Simulation summary

## Hf₂Se₃ [Cc], P-for-Se substitution (P_Se) (site 3 of 6), 1/24 substitution
r²SCAN results
electronic DOS in a window of about ±0.4 eV centered on the Fermi energy: 0.433 states/eV per atom

## Ta₄CuGa [I422], Ni-for-Cu substitution (Ni_Cu), 1/4 substitution
HSE06 results
electronic DOS in a window of about ±0.4 eV centered on the Fermi energy: 0.528 states/eV per atom

## SrMg₈Ir₄ [I4/mmm]
HLE17 results
electronic DOS in a window of about ±0.4 eV centered on the Fermi energy: 0.530 states/eV per atom

## Ti₈PdSi₂Sb₄ [C2]
HSE06 results
electronic DOS in a window of about ±0.4 eV centered on the Fermi energy: 0.607 states/eV per atom

## V₆IrNi [Pm-3], Co-for-Ni substitution (Co_Ni), 1/4 substitution
r²SCAN results
electronic DOS in a window of about ±0.4 eV centered on the Fermi energy: 0.931 states/eV per atom

## Y2TiPd9 [P4/mmm]
MS-PBEl results
electronic DOS in a window of about ±0.4 eV centered on the Fermi energy: 0.545 states/eV per atom

## YPdGa₂Al₄ [P4/mmm], neutral Y self-interstitial (Yᵢ), periodic cell with 32 atoms
MS1 results
electronic DOS in a window of about ±0.4 eV centered on the Fermi energy: 0.329 states/eV per atom

## CaRuB [P4/nmm]
HISS results
electronic DOS in a window of about ±0.4 eV centered on the Fermi energy: 0.326 states/eV per atom

## Pd6AuSn12 [R-3], neutral Au-on-Pd antisite, 38-atom cell
LDA results
remark: doubtful
electronic DOS in a window of about ±0.4 eV centered on the Fermi energy: 0.477 states/eV per atom

## Mg2LaInSi [I4mm], Pb substituting for Mg, 1 in 10
SG4 results
electronic DOS in a window of about ±0.4 eV centered on the Fermi energy: 0.481 states/eV per atom

## Ta₃V₈Au [P3m1], neutral Ta vacancy (Vac_Ta) (next to 1 Au, 3 Ta and 12 V), periodic cell with 36 atoms
LAK results
electronic DOS in a window of about ±0.4 eV centered on the Fermi energy: 0.962 states/eV per atom

## Pt2CuAl [P4/mmm], Sn substituting for Al, 1 in 8
HSE06 results
electronic DOS in a window of about ±0.4 eV centered on the Fermi energy: 0.179 states/eV per atom